Calculated properties

DFT (r2SCAN) gives Pb5Pt2 (space group R-3m, no. 166) a bulk modulus of 67 GPa.
SevenNet-0 (machine-learned potential) gives ZnN (space group F-43m, no. 216) a bulk modulus of 130 GPa.
vdW-DF3-opt1 gives COTe (space group R3m, no. 160) a bulk modulus of 8 GPa.
hybrid DFT (HSE06) predicts that Al4Nb2Lu (space group I4/mmm, no. 139) has a bulk modulus of 124 GPa.
DFT (r2SCAN) gives Zr6CrSb2 (space group P-62m) a bulk modulus of 115 GPa.
MACE-MPA-0 (machine-learned potential) predicts that ZnTa2 (space group Fmmm, no. 69) has a bulk modulus of 136 GPa.
PBEsol+D3 gives Sr4CaO5 (space group I4/m) a bulk modulus of 107 GPa.
hybrid DFT (HSE06) gives CoTi3Zr3SeS (space group P-6, no. 174) a bulk modulus of 150 GPa.
PET-OMat-S (machine-learned potential) gives Al5NiPdBa (space group Imm2, no. 44) a bulk modulus of 66 GPa.
MACE-MPA-0 (machine-learned potential) gives YbRuIn2 (space group Cmcm) a bulk modulus of 53 GPa.
DFT (r2SCAN) predicts that Cu2Ta (space group Fd-3m, no. 227) has a bulk modulus of 191 GPa.
EAM (force field) gives Co4PdPt (space group Cm) a bulk modulus of 199 GPa.
DFT (PBEsol) gives Cd3HgSe4 (space group R3m) a bulk modulus of 52 GPa.
PET-OMat-S (machine-learned potential) predicts that CoPt4CrP (space group P4/mmm, no. 123) has a bulk modulus of 186 GPa.
DFT (r2SCAN) predicts that Sc4GeAsTe2 (space group P2/m, no. 10) has a bulk modulus of 76 GPa.
MACE-MPA-0 (machine-learned potential) gives Cr2Ti2HfN5 (space group R3m, no. 160) (R3m order with 30% unlike pairs) (remark: not the ground state) a bulk modulus of 234 GPa.
EAM (force field) gives Cu2Ni8Fe (space group C2/m, no. 12) a bulk modulus of 162 GPa.
Stillinger-Weber (force field) predicts that ZnHg3Se4 (space group Amm2, no. 38) has a bulk modulus of 56 GPa.
SevenNet-0 (machine-learned potential) gives Ru2AlLaO6 (space group R3, no. 146) a bulk modulus of 168 GPa.
DFT (r2SCAN) gives Ti5Cu4Al (space group P4/mmm) a bulk modulus of 129 GPa.
PET-OMat-S (machine-learned potential) gives Ga5InAu2Sr2 (space group C2, no. 5) a bulk modulus of 53 GPa.
MACE-MPA-0 (machine-learned potential) predicts that Zn2AuBaSi (space group I4mm, no. 107) has a bulk modulus of 63 GPa.
DFT (PBEsol) gives Al4NiCo5Ti2 (space group I4/mmm, no. 139) a bulk modulus of 191 GPa.
MACE-MPA-0 (machine-learned potential) predicts that WC-type VC has a bulk modulus of 305 GPa.